DFT results

We ran DFT-r2SCAN on an O atom (bonded to 1 In and 2 Ga at 1.85 to 2.11 Å) in InGaZnO₄ (amorphous, quench rate = 270 K/ps) (no defects, quench #8) (remark: such values missed their lab check; a learned potential made the glass) and found that its ¹⁷O NMR quadrupolar coupling parameter C_Q is 5.30 MHz and its quadrupolar asymmetry parameter η_Q is 0.12.
When an O atom (bonded to 2 In and 2 Zn; 2.85 Å from the defect) at interstitial H (charge -1; as a hydroxyl; nearest metals Zn at 2.5 Å, Zn at 2.6 Å, Ga at 2.9 Å, In at 3.4 Å and Ga at 3.5 Å) in amorphous In-Ga-Zn oxide (In:Ga:Zn = 1:1:2) is calculated with HSE06 on r2SCAN geometries (remark: such values missed their lab check; a learned potential made the glass; metals trap two of the electrons, and in HSE06 such forms are almost never as stable as charge +1), the ¹⁷O NMR quadrupolar coupling parameter C_Q is 1.73 MHz.
We ran HSE06 on r2SCAN geometries on an O atom (bonded to 3 In at 2.08 to 2.17 Å) in a-In–Ga–Zn–O with cation ratio In:Ga:Zn = 10:1:1 (no defects, quench #3) (remark: such values missed their lab check; a learned potential made the glass) and found that its ¹⁷O NMR quadrupolar coupling parameter C_Q is 3.37 MHz.
We ran HSE06 on r2SCAN geometries on an O atom (bonded to 1 In, 1 Ga and 1 Zn; 2.75 Å from the defect) at an O vacancy holding one H (charge +1; as H on metal; the missing O was bonded to 2 In and 1 Ga; nearest metals In at 2.0 Å, In at 2.1 Å, Ga at 3.0 Å, In at 3.3 Å and Zn at 3.3 Å) in a-In–Ga–Zn–O with cation ratio In:Ga:Zn = 1:2:1 (remark: such values missed their lab check; a learned potential made the glass) and found that its ¹⁷O NMR quadrupolar coupling parameter C_Q is 5.51 MHz.
When an O atom (bonded to 2 In, 1 Ga and 1 Zn; 3.75 Å from the defect) at interstitial H (charge +1; as a hydroxyl; nearest metals Zn at 2.3 Å, Zn at 2.4 Å, Zn at 2.4 Å, In at 2.5 Å and Ga at 3.0 Å) in a-In–Ga–Zn–O with cation ratio In:Ga:Zn = 4:2:3 is calculated with LAK on r2SCAN geometries (remark: such values missed their lab check; a learned potential made the glass; the sign means little, as η is near 1), the ¹⁷O NMR quadrupolar coupling parameter C_Q is 2.56 MHz.
We ran LAK on r2SCAN geometries on an O atom (bonded to 2 In and 1 Ga; to 3 In and 1 Ga without the defect; 1.68 Å from the defect) at interstitial H (charge -1; as a hydroxyl; nearest metals Ga at 2.5 Å, In at 2.6 Å, In at 2.7 Å, Ga at 2.8 Å and In at 3.1 Å) in a-In–Ga–Zn–O with cation ratio In:Ga:Zn = 4:1:1 (remark: such values missed their lab check; a learned potential made the glass; metals trap two of the electrons, and in HSE06 such forms are almost never as stable as charge +1; includes a lasting rearrangement of the glass) and found that its ¹⁷O NMR quadrupolar coupling parameter C_Q is 1.96 MHz.
When an O atom (bonded to 3 In and 1 Ga; 3.06 Å from the defect) at an O vacancy (charge +2; the missing O was bonded to 1 In and 3 Ga; nearest metals In at 2.0 Å, Ga at 2.3 Å, Ga at 2.5 Å, Ga at 2.6 Å and Ga at 2.9 Å) in non-crystalline In-Ga oxide of metal composition In:Ga = 1:1 is calculated with HSE06 on r2SCAN geometries (remark: such values missed their lab check; a learned potential made the glass), the ¹⁷O NMR quadrupolar coupling parameter C_Q is 2.85 MHz.
We ran HSE06 on r2SCAN geometries on an O atom (neighbours Ga at 1.95 Å (which has 5 O), Zn at 1.99 Å (4 O), In at 2.13 Å (6 O); 3.48 Å from the defect) at an O vacancy (charge 0; the missing O was bonded to 1 In and 2 Ga; nearest metals In at 1.4 Å, Ga at 2.0 Å, Ga at 2.5 Å, Zn at 3.5 Å and Ga at 3.5 Å) in a-In–Ga–Zn–O with cation ratio In:Ga:Zn = 2:3:1 (remark: such values missed their lab check; a learned potential made the glass) and found that its ¹⁷O NMR quadrupolar coupling parameter C_Q is -3.14 MHz and its quadrupolar asymmetry parameter η_Q is 0.25.
We ran LAK on r2SCAN geometries on an O atom (bonded to 1 In, 1 Ga and 2 Zn; 2.63 Å from the defect) at interstitial H (charge -1; as H on metal; nearest metals Zn at 1.7 Å, Zn at 1.7 Å, Zn at 2.4 Å, Zn at 3.1 Å and In at 3.1 Å) in a-In–Ga–Zn–O with cation ratio In:Ga:Zn = 1:3:2 (remark: such values missed their lab check; a learned potential made the glass; usually not the lowest form at this charge) and found that its ¹⁷O NMR quadrupolar coupling parameter C_Q is 1.49 MHz.
When an O atom (of a hydroxyl; neighbours Zn at 1.97 Å (which has 4 O), Zn at 2.05 Å (4 O), Zn at 2.06 Å (4 O); H at 0.980 Å; 0.98 Å from the defect) at interstitial H (charge -1; as a hydroxyl; nearest metals Zn at 2.5 Å, Zn at 2.6 Å, Zn at 2.7 Å, Zn at 3.0 Å and Zn at 3.0 Å) in non-crystalline Ga-Zn oxide of metal composition Ga:Zn = 1:5 is calculated with DFT-r2SCAN (remark: such values missed their lab check; a learned potential made the glass; it may ionize in a larger cell; metals trap two of the electrons, and in HSE06 such forms are almost never as stable as charge +1), the ¹⁷O NMR quadrupolar coupling parameter C_Q is -5.58 MHz and the quadrupolar asymmetry parameter η_Q is 0.28.
When an O atom (bonded to 1 In and 3 Zn; 3.78 Å from the defect) at an O vacancy holding two H (charge +2; as one H on metal and a hydroxyl; the missing O was bonded to 1 In and 3 Zn; nearest metals Zn at 1.9 Å, Zn at 2.2 Å, In at 2.3 Å, Zn at 2.8 Å and Zn at 3.1 Å) in amorphous In-Zn oxide (In:Zn = 1:5) is calculated with DFT-r2SCAN (remark: such values missed their lab check; a learned potential made the glass), the ¹⁷O NMR quadrupolar coupling parameter C_Q is -2.63 MHz and the quadrupolar asymmetry parameter η_Q is 0.24.
We ran LAK on r2SCAN geometries on an O atom (bonded to 1 In and 2 Ga; 3.96 Å from the defect) at interstitial H (charge -1; as H on metal; nearest metals In at 1.7 Å, In at 3.1 Å, In at 3.2 Å, Ga at 3.4 Å and Ga at 3.5 Å) in amorphous In-Ga-Zn oxide (In:Ga:Zn = 2:2:1) (remark: such values missed their lab check; a learned potential made the glass; usually not the lowest form at this charge; includes a lasting rearrangement of the glass; the sign means little, as η is near 1) and found that its ¹⁷O NMR quadrupolar coupling parameter C_Q is -3.96 MHz.
We ran HSE06 on r2SCAN geometries on an O atom (bonded to 1 In and 3 Zn; 2.88 Å from the defect) at interstitial H (charge -1; as H on metal; nearest metals Zn at 1.6 Å, In at 2.3 Å, In at 2.5 Å, Zn at 2.8 Å and In at 3.1 Å) in non-crystalline In-Zn oxide of metal composition In:Zn = 1:2 (remark: such values missed their lab check; a learned potential made the glass; the structure isn't a minimum in HSE06; usually not the lowest form at this charge; includes a lasting rearrangement of the glass) and found that its ¹⁷O NMR quadrupolar coupling parameter C_Q is 2.57 MHz.
When an O atom (bonded to 1 In and 3 Zn; 2.58 Å from the defect) at an O vacancy holding one H (charge +1; as H on metal; the missing O was bonded to 1 In and 3 Zn; nearest metals Zn at 1.9 Å, Zn at 1.9 Å, Zn at 1.9 Å, In at 2.4 Å and Zn at 3.4 Å) in amorphous In-Ga-Zn oxide (In:Ga:Zn = 1:1:4) is calculated with LAK on r2SCAN geometries (remark: such values missed their lab check; a learned potential made the glass), the ¹⁷O NMR quadrupolar coupling parameter C_Q is 1.67 MHz.
We ran DFT-r2SCAN on an O atom (bonded to 2 Ga; to 2 Ga and 1 Zn without the defect; 3.57 Å from the defect) at interstitial H (charge -1; as a hydroxyl; nearest metals Ga at 2.3 Å, Zn at 2.5 Å, Zn at 2.8 Å, Zn at 2.9 Å and Zn at 3.0 Å) in non-crystalline Ga-Zn oxide of metal composition Ga:Zn = 1:1 (remark: such values missed their lab check; a learned potential made the glass; metals trap two of the electrons, and in HSE06 such forms are almost never as stable as charge +1; includes a lasting rearrangement of the glass) and found that its ¹⁷O NMR quadrupolar coupling parameter C_Q is 4.40 MHz and its quadrupolar asymmetry parameter η_Q is 0.85.
When an O atom (bonded to 2 Ga and 1 Zn; 3.57 Å from the defect) at interstitial H (charge -1; as a hydroxyl; nearest metals Ga at 2.4 Å, Ga at 2.4 Å, Ga at 2.4 Å, Ga at 2.5 Å and Ga at 2.8 Å) in a-In–Ga–Zn–O with cation ratio In:Ga:Zn = 1:4:1 is calculated with LAK on r2SCAN geometries (remark: such values missed their lab check; a learned potential made the glass; it may ionize in a larger cell; metals trap two of the electrons, and in HSE06 such forms are almost never as stable as charge +1), the ¹⁷O NMR quadrupolar coupling parameter C_Q is 4.49 MHz.